First-principles data

r2SCAN + T-matrix and Boltzmann transport run on BN in F-43m, interstitial C, charge +1, 1 unpaired electron, no free-carrier scattering, 1e20 defects/cm³ (remark: this method missed its lab check on dopants that give free carriers; the defect's scattering is probably a little low; leaves out scattering by the defect's spin or reorientation) finished: 300 K lattice thermal conductivity with phonon MFPs boundary-limited to 20 nm = 53.7 W/mK, 300 K lattice thermal conductivity with phonon MFPs boundary-limited to 100 nm = 125 W/mK, 300 K lattice thermal conductivity with phonon MFPs boundary-limited to 1000 nm = 228 W/mK
RPBE//r2SCAN+rVV10 run on amorphous HfO₂ with 6.7 OH/nm², reaction O-H* + O-Hf(NMe2)3* → (O)2Hf(NMe2)2* + HNMe2 (later ligand exchange; following O-H* + Hf(NMe2)4 → O-Hf(NMe2)3* + HNMe2; the grafted Hf is bonded to one O and one OH of the surface), 1.19 nm² supercell (remark: not checked against measurements; one patch of a glass that a learned potential made) finished: reaction energy including product desorption = -0.68 eV, reaction energy including product desorption, at the best site found = -0.74 eV, energy of reaction to the adsorbed products (desorption not included) = -0.30 eV, desorption energy of the volatile product = -0.38 eV
LAK on r2SCAN geometries run on amorphous In-Zn oxide (In:Zn = 1:1), O atom (bonded to 3 Zn; 3.57 Å from the defect) at an O vacancy (charge 0; the missing O was bonded to 2 In and 1 Zn; nearest metals In at 1.7 Å, Zn at 1.7 Å, In at 1.8 Å, Zn at 3.4 Å and Zn at 3.5 Å) (remark: such values missed their lab check; a learned potential made the glass) finished: ¹⁷O C_Q = 3.86 MHz
HSE06 run on ferroelectric LN, Tiᵢ (remark: the guest may have taken a host atom's site; this charge state isn't settled) finished: r_min(Ti–O), charge state q = +4 = 1.89 angstrom, r_min(Ti–O), charge state q = +3 = 1.95 angstrom
scalar-relativistic r2SCAN run on free pair of neutral aluminum and calcium atoms, sign convention: + for a positive Ca end, state: lowest found finished: electric dipole moment μ(r = 1 Å) = 4.37 D, electric dipole moment μ(r = 1.1 Å) = 4.35 D, electric dipole moment μ(r = 1.2 Å) = 5.22 D, electric dipole moment μ(r = 1.3 Å) = 5.66 D, electric dipole moment μ(r = 1.4 Å) = 6.04 D, electric dipole moment μ(r = 1.5 Å) = 6.37 D
rev-vdW-DF2 run on surface reaction CH₃N(CH)CHCHN(CH₂)CH₂* → CH₃N(C)CHCHN(CH₂)CH₂* + H* on the Ni-terminated δ-Ni₂Si(100) surface (axes b < a < c) (remark: this method missed its lab check) finished: reaction barrier measured from the adsorbed reactant = 0.90 eV
rev-vdW-DF2 run on *CH₃C(CH)NH → *CH₃C(CH)N + *H on the Al/Ni-terminated NiAl(110) facet (remark: this method missed its lab check) finished: reaction barrier measured from the adsorbed reactant = 1.31 eV
DD-r2SCAN run on gallium(III) nitride, Ruᵢ, net spin moment: 1 μB for charge +1, 0 μB for charge 0, metastable defect configuration for charge 0 (remark: one charge is never the lowest (negative U); such values missed their lab check) finished: structural relaxation energy of the q = +1 state from the atomic positions of the q = 0 state = 1.29 eV, Huang–Rhys factor S for relaxation in charge state +1 from the geometry of charge state 0 = 60, effective phonon energy ħΩ in charge state +1, along the +1/0 configuration coordinate = 20 meV, effective phonon energy ħΩ in charge state 0, along the +1/0 configuration coordinate = 18 meV, PL band width W(0 K) for hole capture by the 0 state = 0.37 eV
HSE06 run on V_O defect in a stack of a-HfO₂ sandwiched between TaN(001) electrodes, with added O at an areal density of 4.8 nm⁻², site in the amorphous HfO₂ film with 3 Hf bonds, 3.8 Å from the electrode's outermost plane at interface 2, 8.0×10¹³ cm⁻² (remark: one site in one model; includes a wider rearrangement of the stack; not checked against measurements) finished: formation energy with EF at the electrode Fermi level, relative to O₂ molecules = 4.72 eV, energy change on transferring O from this site to a pre-existing N vacancy in the gate metal (negative if favorable) = 3.17 eV, energy cost of taking O from this site to the nearer interface (negative = energy gain) = 2.18 eV
RPBE ΔSCF on r2SCAN+rVV10 geometries run on O(2×1)/Mo(110) with threefold-hollow adsorption at θ_O = 0.5, surface Mo atom (bonded to O and 10 Mo, and to N of the adsorbate; 1.2 Å below the adsorbate-free surface's top heavy atom) beside adsorbed atomic N, θ = 0.89 nm⁻² finished: Mo 3d5/2 core-level binding energy relative to EF (calibrated against one experimental peak) = 228.11 eV, Mo 3d5/2 BE shift from the substrate signal = 0.21 eV
RPBE//rev-vdW-DF2 run on *H₂O → *OH + *H on the Ni/Si-terminated NiSi(111) facet (remark: not checked against measurements) finished: reaction energy with each species adsorbed separately = -1.41 eV
r2SCAN+rVV10 run on rhombohedral bismuth(III) telluride in R3̄m, C_Bi finished: r_min(C–Te), charge state q = 0 = 2.11 angstrom, C dopant offset from the lattice site at q = 0 = 1.27 angstrom, r_min(C–Te), charge state q = -1 = 2.18 angstrom, C dopant offset from the lattice site at q = -1 = 0.86 angstrom
r2SCAN run on a-In–Ga–Zn–O with cation ratio In:Ga:Zn = 5:1:3, Zn atom (bonded to 4 O; 3.53 Å from the defect) at an O vacancy (charge 0; the missing O was bonded to 1 Ga and 2 Zn; nearest metals Ga at 1.6 Å, Zn at 1.7 Å, Zn at 1.8 Å, In at 3.0 Å and Ga at 3.4 Å) (remark: such values missed their lab check; a learned potential made the glass) finished: electric quadrupole interaction constant C_Q(⁶⁷Zn) = 40.6 MHz, η (EFG) = 0.42
harmonic transition-state theory on optB88-vdW//rev-vdW-DF2 run on dissociation of adsorbed C₂H₅ into C₂H₄* and H* on Si-terminated CoSi₂(111) (remark: the same calculation in rev-vdW-DF2 missed its lab check on barriers; the barrier may be too low, as DFT didn't follow the whole path) finished: base-10 logarithm of the forward reaction rate constant in s⁻¹ at 200 °C = -1.6, base-10 logarithm of the forward reaction rate constant in s⁻¹ at 300 °C = 0.8, base-10 logarithm of the forward reaction rate constant in s⁻¹ at 400 °C = 2.4, log10 of the reverse reaction rate per site in s⁻¹ at unit coverages and 300 °C = 6.7
ωB97M-V//ωB97X-D3(BJ) run on the gas-phase dissociative ionization e⁻ + GeEtCl → GeCl + C2H5⁺ + 2 e⁻ (remark: not checked against measurements) finished: thermochemical reaction threshold ΔE(0 K) = 10.53 eV
r2SCAN+rVV10 run on clean C54-TiSi₂(001) surface, reaction Hf(NMe2)4 → C8H23HfN4* + H* (by C-H scission; Hf(NMe2)4 = tetrakis(dimethylamido)hafnium) at a full inhibitor layer of 3-hexyne (bound by hexyne → C6H9* + H*; 2.6 per nm²), less one molecule per cell,, surface cell area 1.57 nm² (remark: not checked against measurements; from a constrained structure, not a true saddle; the slab has a lower form) finished: apparent activation energy relative to the separated reactants = -0.59 eV, activation barrier relative to the adsorbed state = 1.35 eV, change in transition-state energy due to the inhibitor (inhibited − uninhibited, most favorable site on each) = 1.87 eV
B2GP-PLYP-D3(BJ)//ωB97X-D3(BJ) run on electron-impact cracking of SnF(OH)₃ gas to SnF(OH)₂⁺ + OH + 2e⁻ (remark: not checked against measurements) finished: thermochemical reaction threshold ΔE(0 K) = 12.37 eV
DD-PBE0 on HSE06 geometries run on 4H-SiC in P63mc, P on C's site next to a vacancy of C, 4H polytype, charge +2, spin 1/2, on the quasi-cubic site of C and the quasi-cubic site of C, about C1 symmetry, nucleus: Si with 3 C at 1.87 to 1.91 Å and 1 Si at 2.63 Å, 3.31 Å from the atom with the most spin finished: net unpaired spin inside the atomic Voronoi polyhedron = 0.078 electrons
binary-encounter-Bethe (BEB) theory on Hartree-Fock orbitals with an ωB97M-V threshold run on gaseous GaCl3(CO), name: carbonyltrichlorogallium (remark: not checked against measurements) finished: maximum total electron-impact ionization cross section = 13.7 Å², incident electron energy at maximum ionization cross section = 78 eV
transition-state theory on rev-vdW-DF2//r2SCAN+rVV10 run on otherwise H-covered Ge0.875Sn0.125(001)-2×1, strained to the lattice of Ge (−1.9%), reaction Cl* + H* → HCl(g) (recombinative desorption) at neighbouring atoms of two dimers in one row (Ge-Cl and Ge-H), 2.56 nm² cell (remark: r2SCAN+rVV10 missed its lab check on barriers; one random arrangement of the alloy; the products lie above the transition state; the saddle may be that of another motion) finished: log10 of the rate coefficient for crossing the barrier, in s⁻¹, at 300 °C = -0.8, log10 of the rate coefficient for crossing the barrier, in s⁻¹, at 400 °C = 1.3, log10 of the rate coefficient for crossing the barrier, in s⁻¹, at 500 °C = 2.9
optB88-vdW//rev-vdW-DF2 run on Cl(ads) as an atomic adsorbate on Si-terminated NiSi₂(111) (remark: the same calculation in rev-vdW-DF2 missed its lab check on binding energies) finished: adsorption free energy in the harmonic approximation at 200 °C and 10 Pa = -2.59 eV, adsorption free energy in the harmonic approximation at 300 °C and 10 Pa = -2.39 eV, adsorption free energy in the harmonic approximation at 400 °C and 10 Pa = -2.19 eV
B2GP-PLYP-D3(BJ)//ωB97X-D3(BJ) run on dissociative electron capture by gaseous SnH₂F₂ to give SnH₂F⁻ and atomic fluorine (remark: not checked against measurements) finished: thermochemical reaction threshold ΔE(0 K) = 2.69 eV
RPBE//r2SCAN+rVV10 run on fluorinated m-ZrO₂(1̄11) with 18.0 F/nm², reaction Zr(acac)3* + F* + Hacac(g) → Zr(acac)4* + HF(g) at a top Zr atom (originally bonded to already come out onto the surface, 6.4 Å from its site, and has 6 F), for a reconstructed variant of the surface, lateral cell area 1.33 nm² (remark: not checked against measurements; a state may be metastable; crowded by its periodic images; includes a rearrangement of the surface; the surface has many rebuilt forms, and lower ones may exist; the surface is metastable, as it has a lower form) finished: ΔE_uptake of the ligand = 1.24 eV
HSE06 on r2SCAN geometries run on non-crystalline Ga-Zn oxide of metal composition Ga:Zn = 2:1, O atom (neighbours Ga at 1.84 Å (which has 3 O), Ga at 1.93 Å (5 O), Zn at 2.09 Å (4 O); 3.57 Å from the defect) at an O vacancy (charge +1; the missing O was bonded to 2 Ga and 2 Zn; nearest metals Ga at 2.2 Å, Ga at 2.3 Å, Zn at 2.4 Å, Zn at 2.6 Å and Ga at 3.5 Å) (remark: not checked against measurements; a learned potential made the glass; this form is never the stable one in HSE06) finished: one-third of the trace of the ¹⁷O hyperfine tensor = -52.0 MHz, smallest-magnitude principal value of the ¹⁷O hyperfine tensor = -31.0 MHz, intermediate-magnitude principal value of the ¹⁷O hyperfine tensor = -31.6 MHz, ¹⁷O hyperfine principal value (largest in magnitude) = -93.5 MHz
r2SCAN + Landauer transport run on Σ83 (119)[1-10] symmetric tilt grain boundary in fcc Al (remark: this method missed its lab check) finished: resistance-area product = 0.301 fΩ m², average probability of electron reflection = 30.6 %, ballistic Landauer conductance per unit area = 1.016 ×10¹⁵ S/m²
rev-vdW-DF2 run on reaction AlH(Me-amd)* → Al(Me-amd)* + H* on Al-terminated RuAl(100), Me-amd: N,N'-dimethylacetamidinate (remark: this method puts whole depositions too far uphill) finished: reaction energy with each species adsorbed separately = 0.44 eV
r2SCAN+rVV10 on r2SCAN geometries run on OH/NH-terminated β-Si₃N₄(0001) (6.0 and 6.0 nm⁻², respectively), recoil ejection of OH from the surface, kick along the outward normal to the group OH as a whole, which has 1 O-Si bond to the surface and whose O is outermost, 1.50 nm² cell at 0 K (remark: not checked against measurements) finished: energy to remove a neutral OH fragment to infinity without any relaxation = 6.02 eV
r2SCAN + one-dimensional multiphonon theory with HSE06 coupling run on α-quartz SiO2 in P3221, interstitial Au, net spin 0 μB at charge +1 and 1 μB at charge 0 (remark: one charge is never the lowest (negative U); the carrier changes its orbital on the way; from an extrapolated curve; near or past the s-wave limit, so it only shows fast capture; such values missed their lab check badly, and real capture can be far faster) finished: direct nonradiative multiphonon electron capture cross section at room temperature, initial charge state +1 = 1.3e-12 cm²
ωB97M-V//ωB97X-D3(BJ) run on the gas-phase dissociation P(SH)3⁺ → P(SH)2 + SH⁺ (remark: not checked against measurements) finished: dissociation energy D_0 = 4.56 eV
ωB97M-V//ωB97X-D3(BJ) run on gas-phase dissociation GaMeBr2⁻ → GaMeBr + Br⁻ (remark: not checked against measurements) finished: dissociation energy D_0 = 1.73 eV
r2SCAN+rVV10//rev-vdW-DF2 run on the reaction CH2CHCH2O* → CH2CHCH2* + O* on Co(0001) (remark: the same calculation in rev-vdW-DF2 missed its lab check) finished: reaction barrier measured from the adsorbed reactant = 0.58 eV
RPBE run on Pd2 Si2 Y1 in I4/mmm (remark: not checked against measurements) finished: ρ₀λ product along a (constant mean free path approximation) = 15.3 ×10⁻¹⁶ Ω m², c-axis ρ₀λ figure of merit in the constant-mean-free-path approximation = 7.71 ×10⁻¹⁶ Ω m², ρλ averaged over directions at constant λ = 11.5 ×10⁻¹⁶ Ω m²